1. rhombohedral CdGa$_4$Sb$_4$S (R3m): r²SCAN+rVV10 frequency-pressure slope of the highest phonon mode 6.9 cm-1/GPa, −d ln ω$_{max}$/d ln V 1.17, lowest mode Grüneisen constant from 50 cm-1 upwards 0.99, elastic bulk modulus 57 GPa